- Mg2ZnAl (P63/mmc, no. 194): SevenNet-l3i5 (machine-learned potential) lowest optical phonon at the zone centre (negative if imaginary) 21.21 cm⁻¹
- TaNb2Ni2Al7 (Cm): MACE-MPA-0 (machine-learned potential) lowest optical phonon at the zone centre (negative if imaginary) 92.53 cm⁻¹
- Cu4CoAl5 (P4/mmm, no. 123): SevenNet-0 (machine-learned potential) (remark: doubtful: it relaxed to a cell whose proportions differ from the given one's by over 8%) lowest optical phonon at the zone centre (negative if imaginary) 40.84 cm⁻¹
- Ca2ScVO6 (P4/mmm, no. 123): PET-OMat-S (machine-learned potential) lowest optical phonon at the zone centre (negative if imaginary) -395.4 cm⁻¹
- Ir7Ni (Fm-3m, no. 225): PET-OMat-S (machine-learned potential) lowest optical phonon at the zone centre (negative if imaginary) 83.07 cm⁻¹
- Ca2YO3 (P-3m1, no. 164): HSE06 lowest optical phonon at the zone centre (negative if imaginary) 145.8 cm⁻¹
- Zr2ZnAl (Pmmm, no. 47): HSE12 lowest optical phonon at the zone centre (negative if imaginary) 119.3 cm⁻¹
- PdNiCuSn (Pmmm, no. 47), sheared by +3.6% between the [001] and [010] axes: GGA-PBEsol lowest optical phonon at the zone centre (negative if imaginary) 113.6 cm⁻¹